Crystal; Symmetry; expt.; Theory; Incompressibility [GPa]
dreyerite (BiO₄V); -; BiO4V (C2/c): bulk modulus 150 GPa; DFT (r2SCAN); 125
RbLi2InBr4Cl2; P-1; -; DFT (PBEsol); 14
Pd5ZnAs; P4/mmm; -; hybrid DFT (HSE06); 158
La4Pd3O8; I4/mmm; -; MACE-MPA-0 (machine-learned potential); 125
tetragonal ordered Zr₁.₅Ti₀.₅AgCu; I4mm; -; DFT (PBEsol); 127
CdHgZn2Se4; P-42m; -; MACE-MPA-0 (machine-learned potential); 47
BaZrAs2O8; C2/m; -; DFT (PBEsol); 49
monoclinic BaPd₆Sn₃Sr₂; C2/m; -; DFT (r2SCAN); 61
GaB2P3; P3m1; -; SevenNet-0 (machine-learned potential); 119
rhombohedral Ba₂ClP; R3̄m; -; DFT (PBEsol); 31
tetragonal Cd₂GaZr; I4/mmm; -; PET-OMAD-S (machine-learned potential); 87
Sc6NiRu2Ir3; C2/m; -; MACE-MPA-0 (machine-learned potential); 155